First-principles data

clean RuAl(110) slab, Cl atom (bonded to Sn, and to Ru of the surface; Cl-Sn 2.73 Å, Cl-surface Ru 2.48 Å) of intact adsorbed SnCl4, adsorbed at a surface density of 1.00 × 10¹⁴ per cm² by r²SCAN ΔSCF on r²SCAN+rVV10 geometries (remark: not checked against measurements; partly dissociated, with a bond stretched by over 18%; at best metastable, as a reacted form is lower) -> Cl 2p3/2 core-level shift (CLS) from Cl bound to Sn in gas-phase SnCl4 after conversion to the vacuum scale by adding the adsorbate-free surface's work function -3.62 eV, initial-state contribution to the chlorine 2p3/2 chemical shift from chlorine bonded to tin in SnCl4 vapour, corrected by adding the adsorbate-free substrate's work function -0.80 eV, Cl 2p3/2 final-state shift (screening part only) vs. Sn-bonded Cl in SnCl4(g), after adding the adsorbate-free surface work function -2.82 eV